Calculated properties

| Crystal | Space group | System | Theory | Zero-phonon line for hole capture in charge state 0 [eV] | E_rel (h⁺ capture at q = 0) [eV] | Average vibrational quantum for hole capture by a center of charge 0 [meV] | S (Huang–Rhys, lower bound) for h⁺ capture at q = 0 | ΔEb (classical, nonradiative hole capture, q = 0) [eV] | Luminescence band maximum for radiative capture of a hole by the defect with charge 0 [eV] |
|---|---|---|---|---|---|---|---|---|---|
| Cu2SrO4 | I4_1/a, no. 88 | Cl(O) center | r²SCAN with HSE06 band edges | 1.65 | 0.15 | 51 | 2.9 | 3.85 | 1.51 |